First-principles data

When the (110) Tl2CdGeTe4 surface (I-42m) is calculated with r2SCAN+rVV10 (remark: about 1.2 eV more on a face of like energy), the semi-local DFT electron affinity (EA) is 3.82 eV and the semilocal ionisation potential IP = E_vac − EV is 3.96 eV.
When the (10-10) YbAgGe surface (P-62m) is calculated with DFT-r2SCAN, the surface formation energy is 1.22 J/m².
When the (110) zincblende ZnO surface is calculated with DFT-r2SCAN, the ionization potential is 6.08 eV. As measured, ZnO (P63mc) has an ionisation energy of 7.3 eV (n-type, depends on adsorbed gases).
We ran DFT-r2SCAN on Zn3SeS2 (P3m1) and found that its density ρ is 4.56 g/cc, its decomposition energy ΔEd (compound minus competing phases) is 11 meV atom⁻¹ and its cohesive energy Ec is 3.06 eV per atom.
We ran DFT-r2SCAN on RbInMo2O8 (P-3m1) and found that its G is 18 GPa and its Young's modulus is 45 GPa.
We ran DFT-r2SCAN on SrCa2Ag (Cmcm) and found that its G is 7 GPa and its Young's modulus is 18 GPa.
We ran B3LYP on Ca7Zn24SnO32 (P1) and found that its density ρ is 4.75 g/cc and its decomposition energy ΔEd (compound minus competing phases) is 92 meV atom⁻¹.
When Ag2Cd3Cl8 (R-3m) is calculated with r2SCAN+rVV10, the E_form is -1.18 eV per atom.
We ran DFT-r2SCAN on Ca3YPd4 (P4/mmm) and found that its magnetic moment is 0.00 μB/atom.
We ran r2SCAN+rVV10 on RbBiZnTe3 (Cmcm) and found that its magnetic moment is 0.00 μB/atom.
When the (12-32) Ra4CoO6 surface (R-3c) (no spin) is calculated with r2SCAN+rVV10, the surface formation energy is 0.76 J/m².
When ZrCu5Al7 (Imm2) is calculated with DFT-r2SCAN, the density ρ is 5.40 g/cc, the decomposition energy ΔEd (compound minus competing phases) is 2 meV atom⁻¹, the cohesive energy Ec is 4.22 eV per atom and the density of states at the Fermi level is 0.22 per eV per atom.